Formula; Symmetry; System; Theory; Remark; Result
VSe2; -; sheet, under +1.5% of biaxial strain in its plane; PBEsol; not the ground state; "average DOS within approximately ±0.4 eV of the Fermi level 0.612 states/eV per atom; spin polarisation near the Fermi level -1.75 %; maximum local spin moment 0.449 Bohr magnetons"
WTiC2; R-3m; neutral point defect V_W, 28-atom cell; PBE; -; average DOS within approximately ±0.4 eV of the Fermi level 0.308 states/eV per atom
rock-salt LaSb; Fm-3m; neutral La vacancy, 32-atom cell; PBE; -; average DOS within approximately ±0.4 eV of the Fermi level 0.383 states/eV per atom
TiNbMn4; P63mc; -; rSCAN; -; average DOS within approximately ±0.4 eV of the Fermi level 1.266 states/eV per atom
CSi3; P-4m2; -; r2SCAN; -; average DOS within approximately ±0.4 eV of the Fermi level 0.090 states/eV per atom
Cd6SnSb; P4/mmm; -; PBE+D3(BJ); -; average DOS within approximately ±0.4 eV of the Fermi level 0.398 states/eV per atom
SnCuO2; P4mm; point defect Al_Cu, 1 in 8; PBE+D3(BJ); -; average DOS within approximately ±0.4 eV of the Fermi level 0.265 states/eV per atom
ZrWN2; P-6m2; -; PBEsol; -; average DOS within approximately ±0.4 eV of the Fermi level 0.377 states/eV per atom